Simulation summary

Task: estimate the RPBE//r²SCAN+rVV10 result for the etch step (*Ge)2GeCl2 + HF(g) → (*Ge)GeCl2F + *GeH (HF breaking the Ge-Ge back bond; once the site has reacted with 1 Cl2) on Ge(100)-(2×1), with one Cl on each dimer atom (1.28 nm² cell) (remark: r2SCAN+rVV10 missed its lab check on barriers; includes the strain of a crowded layer).
Answer: activation barrier (from the adsorbed state) 0.47 eV, transition-state energy (relative to the separated reactants) 0.66 eV, reverse barrier 0.81 eV and overall barrier (largest rise from any state to a later one) 0.66 eV

Q: What does r²SCAN on HSE06 geometries give for a defect pair of a substitutional F impurity at the O site and a substitutional Nb impurity at the Hf site in baddeleyite-type hafnium oxide (charge 0, spin 1, on the O site with 3 Hf at a mean 2.08 Å, about C1 symmetry, nucleus: O with 3 Hf at 2.12 to 2.24 Å and 1 Nb at 2.21 Å, 2.21 Å from the atom with the most spin)?
A: The quadrupole coupling eQVzz/h of ¹⁷O is -0.84 MHz and the net spin on the atom (in its Voronoi cell) is 0.062 electrons.

Q: What does r²SCAN+rVV10 give for (Ga, P) co-doped monoclinic Hf0.5Zr0.5O2 (P21/c) with 9.38% Ga and 9.38% P on the cation sites (fully relaxed Hf13Zr13Ga3P3O64 supercell, one special quasi-random structure) (remark: not checked against measurements)?
A: The mean optical permittivity is 4.44.

Task: estimate the ωB97M-V//ωB97X-D3(BJ) result for the gas-phase ligand exchange MoI4 + SiH(CH3)3 → MoHI3 + SiI(CH3)3.
Answer: Eckart tunneling factor at the highest transition state (100 °C) 1, Eckart tunneling factor at the highest transition state (200 °C) 1, Eckart tunneling factor at the highest transition state (300 °C) 1 and Eckart tunneling factor at the highest transition state (400 °C) 1